Simulation summary

YZr₃Al₈ [No. 156] was studied in PET-OMat-S (machine-learned potential), where its second-order elastic constant C44 equals 76.48 GPa, its Hill-averaged Poisson ratio equals 0.194, its longitudinal sound velocity v_l (polycrystalline) equals 6.869 km/s, its polycrystalline shear wave velocity equals 4.232 km/s and its Debye temperature Θ_D from the average sound velocity equals 526.9 K. BaSrZr₂O₆ [No. 44] was studied in HISS, where its volume equals 14.2 Å3/atom. Mo2SSe2Te [R3m] (+2.4% biaxial strain in the (0001) plane, other dimensions held) was studied in HSE06+D3(BJ), where its computed band gap equals 0.42 eV. Within DD-RSH-CAM, Zn₂SnSiN₄ [No. 82] (-1% biaxial strain in the (001) plane) is found to have a computed band gap of 3.33 eV. Within HSE06 hybrid DFT, VRuIrGa [No. 216] (at 1.5 GPa) (remark: without LO-TO splitting) is found to have a highest optical phonon frequency at Γ of 240 cm^-1. LaLuS₂ [No. 160] was studied in DFT (PBEsol), where its wavenumber of the lowest-lying optical phonon at the Brillouin zone centre (negative if imaginary) equals 101.2 cm^-1, its 300 K lattice-scattering resistivity in the basal plane equals 20.01 μΩ cm, its phonon-limited resistivity along the c axis at 300 K equals 47.27 μΩ cm, its total EPC strength λ equals 0.175 and its electron mean free path (EMFP) at 300 K equals 14.17 nm. Within HSE06 hybrid DFT, CsK₂RbAu₂P₂ [No. 6] (+2% biaxial strain in the (001) plane) (remark: without LO-TO splitting) is found to have a highest optical phonon frequency at Γ of 300 cm^-1. ZrSnTaSe₄Te₂ [No. 8] was studied in r2SCAN meta-GGA, where its bulk modulus K equals 18 GPa. GaAl2BP4 [Pmm2] (at 4.5 GPa) was studied in r2SCAN meta-GGA, where its a equals 3.614 Å, its lattice parameter b equals 7.305 Å, its c lattice constant equals 5.241 Å, its ρ equals 3.101 g/cm³, its ⟨d_NN⟩ equals 2.154 Å and its shortest P–neighbor distance in the first coordination shell equals 1.984 Å. ordered Hf₀.₅Ti₀.₅Te₃ [No. 6] was studied in rVV10, where its wavenumber of the lowest-lying optical phonon at the Brillouin zone centre (negative if imaginary) equals 31.27 cm^-1. Within r2SCAN meta-GGA, BaCuAl₃ [No. 107] is found to have a volume of 22.0 Å3/atom. Within DFT (PBEsol), SnCd₂Zn₂Te₅ [No. 160] is found to have a conduction-band effective mass of 0.69 mₑ.